formula  symmetry  system  functional  remark  result
ScV2  I4/mmm  (101) surface, 9.0 Å film  LDA  -  density of states within about 0.2 eV of the Fermi level 1.199 states/eV per atom
PdIn2  Fm-3m, no. 225  -  HSE06  -  density of states within about 0.2 eV of the Fermi level 0.323 states/eV per atom; mean Fermi velocity 13.74 10⁵ m/s
SrLaZn2Si2  P-3m1  -  WC  -  density of states within about 0.2 eV of the Fermi level 0.411 states/eV per atom; shear modulus (Hill average) 50.72 GPa; Young's modulus (Hill average) 121.8 GPa; elastic constant C11 159.3 GPa; elastic constant C12 30.45 GPa; elastic constant C13 38.19 GPa
LaTi2Ga4  I4/mmm  (101) surface, 12.7 Å film  WC  -  density of states within about 0.2 eV of the Fermi level 0.995 states/eV per atom
RhNi3  Pm-3m, no. 221  (111) facet, 4.1 Å slab  r2SCAN  -  density of states within about 0.2 eV of the Fermi level 1.086 states/eV per atom; spin polarisation near the Fermi level -73.52 %; largest spin moment on one atom 0.989 μB
Sc5Pd4Al  P4/mmm, no. 123  (110) facet, 9.3 Å slab  PBEsol  -  density of states within about 0.2 eV of the Fermi level 0.640 states/eV per atom
MnP-type WP  Pnma  (010) surface, 6.5 Å film  r2SCAN  -  density of states within about 0.2 eV of the Fermi level 0.515 states/eV per atom
Ti7Nb3  C2/m, no. 12  (110) facet, 13.0 Å slab  HSE06  -  density of states within about 0.2 eV of the Fermi level 0.947 states/eV per atom
LaPdGaAl2  -  slab cut parallel to the (100) plane, film thickness ca. 9 Å, Miller indices {100} in the underlying tetragonal lattice, Si substitution at the outermost Al positions  r2SCAN  -  density of states within about 0.2 eV of the Fermi level 0.488 states/eV per atom
YbPb3  Pm-3m, no. 221  -  HSE06  -  density of states within about 0.2 eV of the Fermi level 0.291 states/eV per atom
La5Ir2Zn5  C2/m, no. 12  (100) facet, 17.2 Å slab  r²SCAN+D3(BJ)-ATM  -  density of states within about 0.2 eV of the Fermi level 0.822 states/eV per atom
Ta5Mo  C2/m, no. 12  -  r²SCAN+SOC  -  density of states within about 0.2 eV of the Fermi level 1.103 states/eV per atom
ZrNb2C2  Immm, no. 71  (100) facet, 4.8 Å slab  BEEF-vdW  -  density of states within about 0.2 eV of the Fermi level 0.796 states/eV per atom
La5SnTe4  I4/m, no. 87  (100) facet, 10.2 Å slab  PBEsol  doubtful  density of states within about 0.2 eV of the Fermi level 0.540 states/eV per atom
CuAl3  R-3m  (11-20) surface, 5.6 Å film  HSE06  doubtful  density of states within about 0.2 eV of the Fermi level 0.252 states/eV per atom
ZrTe3  P21/m  sheet, 2 layers  r²SCAN+D3(BJ)  -  density of states within about 0.2 eV of the Fermi level 0.261 states/eV per atom